DFT results

- melt-quenched amorphous Si₀.₄₉Y₀.₃Al₀.₂₁O₁.₀₂₃N₀.₄₈₁: r2SCAN+rVV10 (remark: a learned potential made the glass) harmonic heat capacity (100 K) 0.203 J/(g K), harmonic heat capacity (150 K) 0.325 J/(g K), harmonic heat capacity (200 K) 0.429 J/(g K), harmonic heat capacity (250 K) 0.515 J/(g K), harmonic heat capacity (300 K) 0.584 J/(g K), harmonic heat capacity (400 K) 0.682 J/(g K)
- melt-quenched amorphous 68SiO₂–32MgO (mol%): r2SCAN+rVV10 (remark: a learned potential made the glass) harmonic heat capacity (500 K) 1.00 J/(g K), harmonic heat capacity (600 K) 1.06 J/(g K)
- melt-quenched amorphous Si₆₆C₃₄ (density 2.531 g/cm³): r2SCAN+rVV10 (remark: a learned potential made the glass) pressure -5.8 GPa
- amorphous Zn49Ge22Hf17Sn12 oxide: r2SCAN+rVV10 (remark: a learned potential made the glass) Cahill-Pohl minimum thermal conductivity at 300 K 0.94 W/(m K), Cahill-Pohl minimum thermal conductivity at high temperature 1.0 W/(m K), longitudinal speed of sound 4.89 km/s, transverse speed of sound 2.53 km/s